{"compound": "cubic InAs(100) on a tetragonal BaTiO3(100) substrate", "method": "r2SCAN+rVV10", "interface separation energy [J/m2]": 0.74, "shortest interatomic distance across the interface [Å]": 2.24, "interface dipole barrier [eV]": 0.46}
{"compound": "cubic Sc2O3(100)/cubic BP(100) heterointerface", "method": "r2SCAN+rVV10 with HSE06 band edges", "E_v(Sc2O3) - E_v(BP) [eV]": -3.95, "E_c(Sc2O3) - E_c(BP) [eV]": -0.21}
{"compound": "hexagonal TaB2(0001) on a tetragonal MnPd(110) substrate", "method": "r2SCAN+rVV10", "interface separation energy [J/m2]": 4.45, "shortest interatomic distance across the interface [Å]": 2.67, "contact potential difference Φ(TaB2) − Φ(MnPd) [eV]": 0.70}
{"compound": "crystalline TaYN2 electrode on amorphous ZrO2, with 7 O/nm² at the interface", "method": "r²SCAN", "remark": "a learned potential made the glass", "workfunction of the detached gate metal [eV]": 4.028}
{"compound": "YNi/c-BN(110)", "method": "r²SCAN", "interfacial energy per unit area (γ_int) [J/m2]": 2.62}
{"compound": "cubic ScPdSb(110)/rhombohedral CdCN2(01-12) heterointerface", "method": "r2SCAN+rVV10 with HSE06 band edges", "E_v(ScPdSb) - E_v(CdCN2) [eV]": 2.06, "E_c(ScPdSb) - E_c(CdCN2) [eV]": -1.13}
{"compound": "substitutional Mg on Ge or Si sites at the Ge/Si(110) interface", "system": "1.59×10¹⁴ atoms/cm²", "method": "HSE06", "interfacial segregation energy (Si bulk reference) [eV]": -1.02, "interfacial segregation energy (Ge bulk reference) [eV]": 0.07, "E(impurity in Ge) − E(impurity in Si) [eV]": -1.09}
{"compound": "cubic Mg2Ge(111)/trigonal Pr2O3(0001) heterointerface", "method": "r2SCAN+rVV10 with HSE06 band edges", "remark": "4f levels left out", "E_v(Mg2Ge) - E_v(Pr2O3) [eV]": 3.51, "E_c(Mg2Ge) - E_c(Pr2O3) [eV]": -1.27}
{"compound": "tetragonal FePt(101) on a trigonal SrGeTeO6(11-20) substrate", "method": "r2SCAN+rVV10", "remark": "this method failed a lab check: work of separation", "interface separation energy [J/m2]": 1.80}
{"compound": "hexagonal Ti3SiC2(0001) on a cubic GeTe(111) substrate", "method": "r2SCAN+rVV10", "shortest interatomic distance across the interface [Å]": 2.73, "interface dipole barrier [eV]": 0.52}
{"compound": "junction between Si0.0625Ge0.9375 and Si0.34375Ge0.65625, strained to Si0.0625Ge0.9375 (001)", "method": "HSE06+SOC", "E_c(Si0.34375Ge0.65625) - E_c(Si0.0625Ge0.9375) [eV]": -0.177, "E_v(Si0.0625Ge0.9375) - E_v(Si0.34375Ge0.65625) [eV]": 0.167, "theoretical bandgap of Si0.0625Ge0.9375 [eV]": 0.783, "theoretical bandgap of Si0.34375Ge0.65625 [eV]": 0.773}
{"compound": "cubic BeS(100) on a hexagonal LiNbO2(0001) substrate", "method": "r2SCAN+rVV10", "interface separation energy [J/m2]": 1.58, "shortest interatomic distance across the interface [Å]": 1.56, "interface dipole barrier [eV]": 3.43}